ScZrFe2Ge2C (space group Cm) / DFT (r2SCAN) / zz component of the Sc electric-field-gradient tensor in its principal axis system: 1.34 ×10²¹ V/m² / EFG asymmetry (Sc): 0.74 / abs(CQ) for Sc: 7.15 MHz / highest NQR transition frequency for Sc: 1.44 MHz / zz component of the Zr electric-field-gradient tensor in its principal axis system: 3.40 ×10²¹ V/m² / EFG asymmetry (Zr): 0.94
Cu₃In₂Pd₃ (space group Pmmm) / DFT (r2SCAN) / zz component of the In electric-field-gradient tensor in its principal axis system: 3.15 ×10²¹ V/m² / EFG asymmetry (In): 0.81 / abs(CQ) for In: 58.9 MHz / highest NQR transition frequency for In: 9.27 MHz
CGe₃Ti₅ (space group P6₃/mcm) / DFT (r2SCAN) / zz component of the Ge electric-field-gradient tensor in its principal axis system: -10.3 ×10²¹ V/m² / EFG asymmetry (Ge): 0.90 / abs(CQ) for Ge: 49.0 MHz / highest NQR transition frequency for Ge: 7.60 MHz / zz component of the C electric-field-gradient tensor in its principal axis system: -0.28 ×10²¹ V/m² / EFG asymmetry (C): 0.00
Rb2Mg(SO4)2·6H2O (space group P21/c) / DFT (r2SCAN) / zz component of the Rb electric-field-gradient tensor in its principal axis system: 1.38 ×10²¹ V/m² / EFG asymmetry (Rb): 0.95 / abs(CQ) for Rb: 4.46 MHz / highest NQR transition frequency for Rb: 2.54 MHz / zz component of the Mg electric-field-gradient tensor in its principal axis system: -0.97 ×10²¹ V/m² / EFG asymmetry (Mg): 0.49
Al₃FeGe₂Hf₃ (space group P-62m) / DFT (r2SCAN) / zz component of the Hf electric-field-gradient tensor in its principal axis system: -10.7 ×10²¹ V/m² / EFG asymmetry (Hf): 0.21 / abs(CQ) for Hf: 872 MHz / highest NQR transition frequency for Hf: 186 MHz / zz component of the Fe electric-field-gradient tensor in its principal axis system: -0.15 ×10²¹ V/m² / EFG asymmetry (Fe): 0.00
O₅S₂Sm₂Ti₂ (space group I4/mmm) / DFT (r2SCAN) / zz component of the Ti electric-field-gradient tensor in its principal axis system: 2.65 ×10²¹ V/m² / EFG asymmetry (Ti): 0.00 / abs(CQ) for Ti: 15.8 MHz / highest NQR transition frequency for Ti: 3.39 MHz / zz component of the S electric-field-gradient tensor in its principal axis system: 1.17 ×10²¹ V/m² / EFG asymmetry (S): 0.00
H₄O₁₂S₃Sr (space group P-1) / r2SCAN+rVV10 / zz component of the Sr electric-field-gradient tensor in its principal axis system: 3.12 ×10²¹ V/m² / EFG asymmetry (Sr): 0.39 / abs(CQ) for Sr: 23.0 MHz / highest NQR transition frequency for Sr: 3.79 MHz
O₄PdTi (space group I4₁md) / DFT (r2SCAN) / zz component of the Ti electric-field-gradient tensor in its principal axis system: -2.88 ×10²¹ V/m² / EFG asymmetry (Ti): 0.60 / abs(CQ) for Ti: 17.2 MHz / highest NQR transition frequency for Ti: 3.55 MHz